formula; symmetry; system; method; remark; result
aluminium nitride; No. 186; ordered substitutional alloy with Ga occupying 1/8 of the Al sites, wurtzite-type, uncharged Al7GaN8 cell in space group P3m1, [0001] tensile loading with all other stresses relaxed to zero; HSE06 on r2SCAN geometries; on a coarse k-mesh that may miss the band edges; band gap (from the highest filled to the lowest empty level, so zero if the guest adds carriers, at r2SCAN's highest stress) 3.44 eV
Σ9 (114)[1-10] symmetric tilt grain boundary in diamond-cubic Si; -; -; HSE06; "from thin grains and few k-points, so it can be tenths of an eV off; a lower structure may exist; may depend on the cell's size"; "calculated band gap 1.54 eV; highest occupied level relative to the bulk valence band maximum -0.21 eV; lowest empty level relative to the bulk conduction band minimum 0.19 eV"
indium monophosphide; No. 216; under (001)[110] shear, all other stress components relaxed; r2SCAN; on a k-mesh that may miss the band edges; calculated band gap (at 38.5% shear strain) 0.00 eV
C; Fd-3m; in tension along [211], other stresses relaxed; HSE06 on r2SCAN geometries; on a coarse k-mesh that may miss the band edges; band gap (at r2SCAN's highest stress) 2.65 eV
germanium; No. 227; ordered substitutional alloy with Sn occupying 1/2 of the Ge sites, GeSn (F-43m), uncharged cell, stretched in the [111] direction with all other strains free to relax; r2SCAN; on a coarse k-mesh that may miss the band edges; band gap (from the highest filled to the lowest empty level, so zero if the guest adds carriers, at r2SCAN's highest stress) 0.00 eV
trisilicon tetranitride; No. 176; β-Si3N4 structure, (01-10)[0001] shear, other stress components relaxed; r2SCAN; on a coarse k-mesh that may miss the band edges; band gap (at r2SCAN's highest stress) 4.05 eV
Σ3 [1-10] (441)/(225) ATGB in rocksalt MgO; -; -; HSE06; "from thin grains and few k-points, so it can be tenths of an eV off; the two grains' band edges are offset, which narrows the gap"; "calculated band gap 4.36 eV; highest occupied level relative to the bulk valence band maximum 0.80 eV; lowest empty level relative to the bulk conduction band minimum -1.21 eV"
carborundum; No. 186; 4H, tensile loading ∥ [2-1-13], uniaxial stress state; r2SCAN; on a coarse k-mesh that may miss the band edges; band gap (at r2SCAN's highest stress) 1.34 eV
gallium monoarsenide; No. 216; relaxed (111)[11-2] shear, constant hydrostatic P = 8 GPa, stress and strain measured from the pressurized state; HSE06 on r2SCAN geometries; on a coarse k-mesh that may miss the band edges; band gap (at r2SCAN's highest stress) 0.00 eV
gallium mononitride; No. 186; wurtzite, equibiaxial tensile strain in the (11-20) plane, out-of-plane stress relaxed; r2SCAN; "past the first instability in r2SCAN; on a coarse k-mesh that may miss the band edges"; band gap (at r2SCAN's highest stress) 0.07 eV
lithium metatantalate; No. 161; LiNbO3 structure, under uniaxial tensile stress along [10-11]; r2SCAN; "past the first instability in r2SCAN; on a coarse k-mesh that may miss the band edges"; band gap (at r2SCAN's highest stress) 4.28 eV
magnesium difluoride; No. 136; cleavage fracture on (110) planes, tetragonal rutile structure, split between adjacent fluorine planes spaced 0.69 Å apart; r2SCAN; on a k-mesh that may miss the band edges; calculated band gap (rigidly separated, far apart) 6.03 eV
barium metatitanate; No. 99; tetragonal perovskite structure, in shear on (001) along [010], other stresses relaxed; HSE06 on r2SCAN geometries; "in r2SCAN the structure is unstable, or nearly so, even before it's strained; on a coarse k-mesh that may miss the band edges"; band gap (at r2SCAN's highest stress) 3.79 eV
(101) twinning interface in monoclinic HfO2; -; -; HSE06; from thin grains and few k-points, so it can be tenths of an eV off; "calculated band gap 5.87 eV; highest occupied level relative to the bulk valence band maximum -0.03 eV; lowest empty level relative to the bulk conduction band minimum 0.17 eV"
the (112)[1-10] symmetric tilt grain boundary in rutile TiO2; -; -; HSE06; "from thin grains and few k-points, so it can be tenths of an eV off; may depend on the cell's size"; "calculated band gap 3.63 eV; highest occupied level relative to the bulk valence band maximum -0.12 eV; lowest empty level relative to the bulk conduction band minimum 0.12 eV"